Computed values

GaAl2N3 (Cm), Si substituting for Al (site 2 of 4), 1 in 8 / DFT-PBE / ΔE_sub: 2.78 eV
alpha-Cr / DFT (r2SCAN) (remark: doubtful) / density of states N(E) averaged over approximately EF ± 0.4 eV: 0.660 states/eV per atom / directionally averaged bare plasma frequency: 7.221 eV / mean ρ0 × λ over crystal directions: 6.082 10⁻¹⁶ Ω m²
Ti2HfMoC4 (P2/m), V_C^{0} defect (next to 1 Hf, 2 Mo and 3 Ti), cell size N_atoms = 32 / DFT-PBE / average displacement of first-nearest-neighbor atoms away from the defect site: 0.117 Å / maximum host-atom displacement: 0.145 Å
HfZrSe3Te (Pm), sheet, 2 layers / PBE+D3(BJ) / workfunction: 4.95 eV
ordered W0.25Mo0.75SeTe (P3m1), Br_Te defect (site 1 of 4), 1-in-16 replacement / rev-vdW-DF2 / lattice constant a: 3.409 Å / cell length c: 27.09 Å / average distance from the impurity site to the 3 nearest atoms: 2.617 Å / relative change in volume per atom: -0.590 %
La3AgSiS7 (P63) / DFT (r2SCAN) / me*: 1.03 m_e
BaSrTi2O6 (Pm), neutral O vacancy (site 3 of 4), 30-atom cell / DFT-PBEsol / maximum host-atom displacement: 0.242 Å
SnGe3 (I-42d) / DFT-PBEsol / formation enthalpy: 0.14 eV per atom
BiSbSeTe2 (C2/m), sheet, 1 layer / BLYP+D3(BJ) / electron affinity χ: 4.05 eV
GaAl3PSb2As (Pm) / PBE+D4 / harmonic average of the effective mass of holes over crystal directions: 0.174 m_e / mixing energy relative to GaAl3PSb3 and GaAl3PAs3 in the Amm2 structure: 21.68 meV/atom
delta3-MoN, Bi_Mo defect (site 2 of 2), 1-in-16 replacement / revPBE / density of states N(E) averaged over approximately EF ± 0.4 eV: 0.452 states/eV per atom
LiScTe4 (P21/c), (001) surface plane, 10.4 Å thick film / DFT-PBEsol / VBM depth below vacuum: 4.96 eV
ordered Si0.5Ge0.5 (Iba2) / DFT-PBE / cell volume per atom: 20.0 A^3/atom
Al6P3As2Sb (C2), (100) surface, 18.0 Å film / LAK / VBM depth below vacuum: 5.58 eV
ordered Ga0.25Al0.75Sb0.5As0.5 (Amm2) / DFT (r2SCAN) / average bond length from Sb to its 4 closest atoms: 2.632 Å
Sr2TiRuO6 (I4/m), F_O defect (6-fold site), x_F = 16.7% / DFT (LDA) (remark: doubtful) / density of states N(E) averaged over approximately EF ± 0.4 eV: 0.362 states/eV per atom
ordered HgSe0.5S0.5 (P-4m2) / SevenNet-0 (machine-learned potential) / highest Γ-point phonon frequency of the simulation cell: 236.4 cm-1 / mixing energy relative to HgS and HgSe in the F-43m structure: 3.974 meV/atom
ordered Ge0.5Si0.5O2 (C2221), Ga_Ge defect, 1-in-4 replacement / PBE+D3 (remark: doubtful: it includes the strain energy of another functional's geometry) / ΔE_sub: 1.49 eV
FeSe (P4/nmm), atomically thin sheet, 1L / vdW-DF-C09 (remark: doubtful) / density of states N(E) averaged over approximately EF ± 0.2 eV: 0.708 states/eV per atom
ordered Ga0.5Al0.5 (R-3m), (10-10) surface plane, 6.7 Å thick film / DFT-PBE / specific surface energy: 0.59 J/m2
Al2S3 (R-3c), V_S^{0} defect, S-rich limit, 40-atom supercell / PET-MAD-S 1.6 (machine-learned potential) / E_form: 4.13 eV
ordered Cd0.6Zn0.4Se0.8Te0.2 (Cm) / HSE06@PBE / calculated Eg (direct): 1.371 eV
PbSi3CGe3 (Cm), (010) surface, 3.8 Å film / DFT-PBEsol / average nearest-neighbor distance: 2.194 Å / geometric slab thickness excluding atomic radii: 2.845 Å / shortest interatomic distance: 1.830 Å
Sn (Fm-3m), (111) surface, 13.7 Å film / DFT-PBE / density of states N(E) averaged over approximately EF ± 0.2 eV: 0.530 states/eV per atom